First-principles data

With DFT-r2SCAN, we obtain for Yb$_{3}$Rh$_{3}$Ga$_{8}$ in Immm, No. 71 a volume of 18 Å^3/atom.